As on Si's site near the interface of SiO2 on Si0.75Ge0.25(001) strained to Si, at a depth of 1.2 Å in amorphous SiO2 from interface 1, 4-fold coordinated by O | HSE06 (remark: one site in one model; includes a wider rearrangement of the stack; the defect moves or rebonds away from this site; this method missed its lab check) | ε(0/-1) − E_VBM, Si0.75Ge0.25: 0.34 eV | CTL (0/-1) depth below the Si0.75Ge0.25 CBM: 0.58 eV | E_t − E_v (0/-1), a-SiO2: 4.16 eV | conduction band minimum of amorphous SiO2 minus the (0/-1) charge transition level: 3.32 eV